MoTaSe4 (P-6m2) by LDA -> volume 20.2 Å³/atom
Ca₆SeS₅ (P6̄2m, #189) by HSE06 -> volume 24.0 Å³/atom